Simulation summary

At the r²SCAN level, Sr2AuZn (space group P21/m, no. 11) (ε_biax = +1.5% in the (001) plane) shows an average DOS within approximately ±0.2 eV of the Fermi level of 0.696 states/eV per atom, an elastic strain energy of 1.646 meV atom⁻¹ and a mean in-plane stress σ_∥ (positive = tensile) of 0.558 GPa.

According to HISS, CdPt5Pd2 (space group I4/mmm, no. 139) (+5.4% [001]/[100] shear strain) has an average DOS within approximately ±0.2 eV of the Fermi level of 0.537 states/eV per atom and a τ of 3.920 GPa.